Calculated properties

crystal	symmetry	theory	plasma frequency [eV]	r.m.s. Fermi speed [×10⁵ m/s]	resistivity–mean free path product (ρλ) [×10⁻¹⁶ Ω m²]	lowest free-carrier plasma energy [eV]	maximum plasma energy ħω_p [eV]	resistivity scaling figure of merit ρλ for the best axis [×10⁻¹⁶ Ω m²]
orthorhombic BaNiGa₃	No. 63	r2SCAN	4.00	4.99	16.4	3.53	4.43	13.3
MnAs2	Pnnm	r2SCAN	3.46	5.18	22.4	2.62	4.45	15.1
orthorhombic FrAuGa	No. 64	r2SCAN	0.75	4.55	405	0.74	0.77	352
tetragonal MgNiGe	No. 139	r2SCAN	4.63	4.64	13.2	2.72	5.33	10.0
monoclinic PdPtB	No. 10	r2SCAN	5.51	8.00	13.5	4.34	6.34	9.81
CaPt3As	P4/nmm	r2SCAN	3.69	4.15	16.2	3.58	3.92	13.4
tetragonal Nb₂VIn	No. 123	r2SCAN	3.85	4.45	15.4	2.55	4.36	12.3
1H-CaAlSi	-	r2SCAN	4.33	7.07	19.0	3.53	4.68	16.5
orthorhombic Ba₂Zn₃Ge	No. 69	r2SCAN	2.31	3.79	43.3	1.84	2.53	38.2
Pd2Sb	Cmc21	r2SCAN	3.14	5.27	27.8	2.94	3.40	25.7
rhombohedral Co₃Ir₂	No. 166	r2SCAN	6.47	4.51	6.93	5.13	7.04	5.99
Sc5GaAl4	P4/mmm	r2SCAN	3.39	4.75	21.5	3.09	3.53	20.3